First-principles data

compound; space group; theory; result
Ba3Cu3Zn8; Immm; r2SCAN meta-GGA; "⟨V_Bader⟩(Ba) 28.8 Å^3; ⟨V_Bader⟩(Cu) 19.6 Å^3; ⟨V_Bader⟩(Zn) 20.2 Å^3"
MgCdSnF6; P312; r2SCAN meta-GGA; "⟨V_Bader⟩(Mg) 4.5 Å^3; ⟨V_Bader⟩(Cd) 14.7 Å^3; ⟨V_Bader⟩(Sn) 20.3 Å^3; ⟨V_Bader⟩(F) 15.6 Å^3"
HfSe4Zr; C2/m; r2SCAN+rVV10; "⟨V_Bader⟩(Hf) 13.1 Å^3; ⟨V_Bader⟩(Zr) 13.2 Å^3; ⟨V_Bader⟩(Se) 32.6 Å^3"
Cs2NbSBr5; I4mm; r2SCAN+rVV10; "⟨V_Bader⟩(Cs) 36.2 Å^3; ⟨V_Bader⟩(Nb) 12.4 Å^3; ⟨V_Bader⟩(S) 33.4 Å^3; ⟨V_Bader⟩(Br) 36.1 Å^3"
Ba2Ni5Sn4; C2/m; r2SCAN meta-GGA; "⟨V_Bader⟩(Ba) 28.9 Å^3; ⟨V_Bader⟩(Ni) 15.6 Å^3; ⟨V_Bader⟩(Sn) 27.7 Å^3"
Ba2RhZn; P63/mmc; r2SCAN+rVV10; "⟨V_Bader⟩(Ba) 46.7 Å^3; ⟨V_Bader⟩(Rh) 30.4 Å^3; ⟨V_Bader⟩(Zn) 20.8 Å^3"
LaNi10Zr; Pmmm; r2SCAN meta-GGA; "⟨V_Bader⟩(La) 19.1 Å^3; ⟨V_Bader⟩(Zr) 13.6 Å^3; ⟨V_Bader⟩(Ni) 12.6 Å^3"
Fe2RuZnN; P4/mmm; r2SCAN meta-GGA; "⟨V_Bader⟩(Fe) 10.8 Å^3; ⟨V_Bader⟩(Ru) 15.6 Å^3; ⟨V_Bader⟩(Zn) 12.7 Å^3; ⟨V_Bader⟩(N) 7.9 Å^3"
Cl6GaLiPb2; R3; r2SCAN+rVV10; "⟨V_Bader⟩(Li) 3.8 Å^3; ⟨V_Bader⟩(Pb) 24.8 Å^3; ⟨V_Bader⟩(Ga) 22.8 Å^3; ⟨V_Bader⟩(Cl) 33.0 Å^3"
Al3Dy2Si2; C2/m; r2SCAN meta-GGA; "⟨V_Bader⟩(Dy) 16.9 Å^3; ⟨V_Bader⟩(Al) 16.2 Å^3; ⟨V_Bader⟩(Si) 24.9 Å^3"
C24H26N4O14; P-1; r2SCAN+rVV10; "⟨V_Bader⟩(C) 8.6 Å^3; ⟨V_Bader⟩(H) 4.7 Å^3; ⟨V_Bader⟩(O) 16.8 Å^3; ⟨V_Bader⟩(N) 10.1 Å^3"
Cl8CrCu2K; P-1; r2SCAN+U+rVV10; "⟨V_Bader⟩(K) 22.5 Å^3; ⟨V_Bader⟩(Cu) 11.4 Å^3; ⟨V_Bader⟩(Cr) 9.0 Å^3; ⟨V_Bader⟩(Cl) 28.6 Å^3"
C8H7N3O4; P-1; r2SCAN+rVV10; "⟨V_Bader⟩(C) 8.0 Å^3; ⟨V_Bader⟩(H) 3.5 Å^3; ⟨V_Bader⟩(O) 17.5 Å^3; ⟨V_Bader⟩(N) 14.8 Å^3"
K4MnTe8Y3; R-3m; r2SCAN+rVV10; "⟨V_Bader⟩(K) 22.3 Å^3; ⟨V_Bader⟩(Y) 16.4 Å^3; ⟨V_Bader⟩(Mn) 14.5 Å^3; ⟨V_Bader⟩(Te) 48.9 Å^3"
Au13Mg3; P4mm; r2SCAN meta-GGA; "⟨V_Bader⟩(Mg) 5.6 Å^3; ⟨V_Bader⟩(Au) 20.0 Å^3"
MgRuY2; Pnma; r2SCAN meta-GGA; "⟨V_Bader⟩(Y) 20.1 Å^3; ⟨V_Bader⟩(Mg) 19.5 Å^3; ⟨V_Bader⟩(Ru) 42.3 Å^3"
Fe2NiRh; I4/mmm; r2SCAN meta-GGA; "⟨V_Bader⟩(Fe) 10.7 Å^3; ⟨V_Bader⟩(Ni) 12.0 Å^3; ⟨V_Bader⟩(Rh) 16.5 Å^3"
As4Hf3Zr; P3m1; r2SCAN meta-GGA; "⟨V_Bader⟩(Hf) 14.2 Å^3; ⟨V_Bader⟩(Zr) 14.5 Å^3; ⟨V_Bader⟩(As) 25.6 Å^3"
As4Ca3Ni2; C2/m; r2SCAN meta-GGA; "⟨V_Bader⟩(Ca) 13.8 Å^3; ⟨V_Bader⟩(Ni) 17.8 Å^3; ⟨V_Bader⟩(As) 26.2 Å^3"
Ir2LaMg3; C2/m; r2SCAN meta-GGA; "⟨V_Bader⟩(La) 22.7 Å^3; ⟨V_Bader⟩(Mg) 7.0 Å^3; ⟨V_Bader⟩(Ir) 40.4 Å^3"
GePd4; P-1; r2SCAN meta-GGA; "⟨V_Bader⟩(Pd) 15.6 Å^3; ⟨V_Bader⟩(Ge) 12.5 Å^3"
EuSc2Te4; P2/m; r2SCAN+rVV10; "⟨V_Bader⟩(Eu) 21.4 Å^3; ⟨V_Bader⟩(Sc) 11.9 Å^3; ⟨V_Bader⟩(Te) 44.8 Å^3"
Sc4Bi3Te; Cmmm; r2SCAN+rVV10; "⟨V_Bader⟩(Sc) 12.7 Å^3; ⟨V_Bader⟩(Bi) 40.4 Å^3; ⟨V_Bader⟩(Te) 39.1 Å^3"
I3TlYb; Cmcm; r2SCAN+rVV10; "⟨V_Bader⟩(Tl) 32.2 Å^3; ⟨V_Bader⟩(Yb) 17.9 Å^3; ⟨V_Bader⟩(I) 47.4 Å^3"
La3Ni4; Immm; r2SCAN meta-GGA; "⟨V_Bader⟩(La) 23.6 Å^3; ⟨V_Bader⟩(Ni) 19.4 Å^3"
Fe4RuTa; F-43m; r2SCAN meta-GGA; "⟨V_Bader⟩(Ta) 14.2 Å^3; ⟨V_Bader⟩(Fe) 11.6 Å^3; ⟨V_Bader⟩(Ru) 17.5 Å^3"
Ba2NiPt4Sn3; P-4m2; r2SCAN meta-GGA; "⟨V_Bader⟩(Ba) 25.0 Å^3; ⟨V_Bader⟩(Ni) 15.7 Å^3; ⟨V_Bader⟩(Pt) 26.3 Å^3; ⟨V_Bader⟩(Sn) 20.5 Å^3"
GaPtSm; Pnma; r2SCAN meta-GGA; "⟨V_Bader⟩(Sm) 18.0 Å^3; ⟨V_Bader⟩(Pt) 26.3 Å^3; ⟨V_Bader⟩(Ga) 16.2 Å^3"
Cu2La2Si3; Cmcm; r2SCAN meta-GGA; "⟨V_Bader⟩(La) 21.4 Å^3; ⟨V_Bader⟩(Cu) 15.2 Å^3; ⟨V_Bader⟩(Si) 21.2 Å^3"
Na3Sc3Te8Ti; R-3m; r2SCAN+rVV10; "⟨V_Bader⟩(Na) 9.9 Å^3; ⟨V_Bader⟩(Sc) 11.7 Å^3; ⟨V_Bader⟩(Ti) 11.5 Å^3; ⟨V_Bader⟩(Te) 45.5 Å^3"
AgCl6PuSn; P-31c; r2SCAN+U; "⟨V_Bader⟩(Ag) 19.5 Å^3; ⟨V_Bader⟩(Pu) 20.5 Å^3; ⟨V_Bader⟩(Sn) 22.7 Å^3; ⟨V_Bader⟩(Cl) 32.3 Å^3"
C2Hf4SeTe; P-6m2; r2SCAN meta-GGA; "⟨V_Bader⟩(Hf) 13.0 Å^3; ⟨V_Bader⟩(C) 15.0 Å^3; ⟨V_Bader⟩(Te) 27.7 Å^3; ⟨V_Bader⟩(Se) 23.8 Å^3"